We ran transition-state theory on rev-vdW-DF2//r2SCAN+rVV10 on the reaction CH3O3S* + H2 → MeSO3H + H* at a full inhibitor layer of methanesulfonic acid (bound by MeSO3H + NH2* → CH3SO3* + NH3; 3.4 per nm²) on amorphous Si3N4 with 4.3 NH2 and 4.3 NH per nm² (1.16 nm² cell, gas at 10 Pa) (remark: r2SCAN+rVV10 missed its lab check on layers' densities and losses; its edge-sharing tetrahedra may be unusually reactive; one patch of a glass that a learned potential made; the loss may only thin the layer; the slab has a lower form) and found that its base-10 logarithm of the per-site net rate in s⁻¹ at 150 °C, assuming no competing reactions is -23.0, its base-10 logarithm of the per-site net rate in s⁻¹ at 250 °C, assuming no competing reactions is -18.2, its base-10 logarithm of the per-site net rate in s⁻¹ at 350 °C, assuming no competing reactions is -15.0 and its base-10 logarithm of the per-site net rate in s⁻¹ at 450 °C, assuming no competing reactions is -12.6. We ran transition-state theory on HSE06-D3(BJ)//r2SCAN+rVV10 on the reaction O-H* + TiCl4 → O-TiCl3* + HCl at a full inhibitor layer of bis(dimethylamino)dimethylsilane (bound by SiMe2(NMe2)2 + H* → SiC4H12N* + C2H7N; 2.1 per nm²) on amorphous SiO2 with 4.1 OH per nm² (1.45 nm² cell, gas at 10 Pa) (remark: not checked against measurements; one patch of a glass that a learned potential made; the slab has a lower form; with estimated vibrations) and found that its base-10 logarithm of the per-site net rate in s⁻¹ at 150 °C, assuming no competing reactions is 0.0, its base-10 logarithm of the per-site net rate in s⁻¹ at 250 °C, assuming no competing reactions is -0.1 and its base-10 logarithm of the per-site net rate in s⁻¹ at 350 °C, assuming no competing reactions is -0.1. We ran transition-state theory on optB88-vdW//r2SCAN+rVV10 on the reaction HfCp(NMe2)3 → C11H22HfN3* + H* (by C-H scission; HfCp(NMe2)3 = (cyclopentadienyl)tris(dimethylamido)hafnium) at a full inhibitor layer of 2,2,6,6-tetramethyl-3,5-heptanedione (enol) (bound by Hthd → C11H19O2* + ½ H2; 1.3 per nm²) on bare W(110) (1.48 nm² cell, gas at 10 Pa) (remark: not checked against measurements; a product has no bond to the surface, and might desorb; assumes that the H is carried off; with estimated vibrations) and found that its base-10 logarithm of the per-site net rate in s⁻¹ at 150 °C, assuming no competing reactions is -7.9, its base-10 logarithm of the per-site net rate in s⁻¹ at 250 °C, assuming no competing reactions is -7.7 and its base-10 logarithm of the per-site net rate in s⁻¹ at 350 °C, assuming no competing reactions is -7.6. We ran transition-state theory on r2SCAN+rVV10 on the reaction SiMe3(NEt2) → SiMe3* + NEt2* (SiMe3(NEt2) = (diethylamino)trimethylsilane) on clean Cu(111) (0.88 nm² cell, gas at 10 Pa) (remark: this method missed its lab check on sticking probabilities; crowded by its periodic images; the product can fall back, so it assumes a further step that takes 1 s; with estimated vibrations) and found that its base-10 logarithm of the per-site net rate in s⁻¹ at 150 °C, assuming no competing reactions is -12.2, its base-10 logarithm of the per-site net rate in s⁻¹ at 250 °C, assuming no competing reactions is -10.1, its base-10 logarithm of the per-site net rate in s⁻¹ at 350 °C, assuming no competing reactions is -8.8 and its base-10 logarithm of the per-site net rate in s⁻¹ at 450 °C, assuming no competing reactions is -9.2. When the reaction Ru(dmbd)(CO)3 → C9H9O3Ru* + H* (by C-H scission; Ru(dmbd)(CO)3 = tricarbonyl(2,3-dimethylbutadiene)ruthenium) at a full inhibitor layer of butylphosphonic acid (bound by BuPO3H2 → PC4H10O3* + ½ H2; 5.7 per nm²) on clean Ru(0001) (1.57 nm² cell, gas at 10 Pa) is calculated with transition-state theory on rev-vdW-DF2//r2SCAN+rVV10 (remark: not checked against measurements; a structure isn't fully relaxed; a surface atom is drawn up, over an unknown barrier; from a constrained structure, not a true saddle; the final products' energy is unknown; the reference layer relaxed to a lower form; with estimated vibrations), the base-10 logarithm of the per-site net rate in s⁻¹ at 150 °C, assuming no competing reactions is -94.8, the base-10 logarithm of the per-site net rate in s⁻¹ at 250 °C, assuming no competing reactions is -77.2 and the base-10 logarithm of the per-site net rate in s⁻¹ at 350 °C, assuming no competing reactions is -65.3. We ran transition-state theory on optB88-vdW//r2SCAN+rVV10 on the reaction O-[C3H9Si]* + Hf(NMe2)4 → O-Hf(NMe2)3* + [C3H9Si]NMe2 (Hf(NMe2)4 = tetrakis(dimethylamido)hafnium) at a full inhibitor layer of hexamethyldisilazane (bound by SiMe3(NHSiMe3) + H* → SiC3H9* + SiC3H11N; 2.5 per nm²) on amorphous HfO2 with 6.7 OH per nm² (1.19 nm² cell, gas at 10 Pa) (remark: not checked against measurements; an unconfirmed saddle; one patch of a glass that a learned potential made; other bonds change too; with estimated vibrations) and found that its base-10 logarithm of the per-site net rate in s⁻¹ at 150 °C, assuming no competing reactions is -17.4, its base-10 logarithm of the per-site net rate in s⁻¹ at 250 °C, assuming no competing reactions is -15.6 and its base-10 logarithm of the per-site net rate in s⁻¹ at 350 °C, assuming no competing reactions is -14.4. We ran transition-state theory on rev-vdW-DF2//r2SCAN+rVV10 on the reaction [C6H6N]* + SiH2I2 → I* + [C6H6N]SiH2I* at a full inhibitor layer of aniline (bound by aniline → C6H6N* + ½ H2; 4.5 per nm²), less one molecule per cell, on clean TiN (100) facet (1.78 nm² cell, gas at 10 Pa) (remark: not checked against measurements; a product has no bond to the surface, and might desorb; other bonds change too; the product can fall back, so it assumes a further step that takes 1 s; with estimated vibrations) and found that its base-10 logarithm of the per-site net rate in s⁻¹ at 250 °C, assuming no competing reactions is -10.4, its base-10 logarithm of the per-site net rate in s⁻¹ at 400 °C, assuming no competing reactions is -11.0 and its base-10 logarithm of the per-site net rate in s⁻¹ at 550 °C, assuming no competing reactions is -11.3. We ran transition-state theory on rev-vdW-DF2//r2SCAN+rVV10 on the reaction O-H* + AlMe2(OiPr) → O-AlMe(OiPr)* + CH4 (AlMe2(OiPr) = isopropoxodimethylaluminium) at a full inhibitor layer of acetylacetone (enol) (bound by Hacac + OH* → C5H7O2* + H2O; 3.6 per nm²) on a-Al$_2$O$_3$ with an OH site density of 7.2 sites/nm² (1.11 nm² cell, gas at 10 Pa) (remark: not checked against measurements; one patch of a glass that a learned potential made; the slab has a lower form; with estimated vibrations) and found that its base-10 logarithm of the per-site net rate in s⁻¹ at 150 °C, assuming no competing reactions is -6.7, its base-10 logarithm of the per-site net rate in s⁻¹ at 250 °C, assuming no competing reactions is -6.2 and its base-10 logarithm of the per-site net rate in s⁻¹ at 350 °C, assuming no competing reactions is -5.9.